Simulation summary

- Y-Fe-In compound YFeIn4 in Cmcm, No. 63: r²SCAN volume 22.6 Å³ per atom
- cesium lanthanum plutonium oxide (Cs2LaPuO6) in Fm-3m, No. 225: r2SCAN+U volume 17.8 Å³ per atom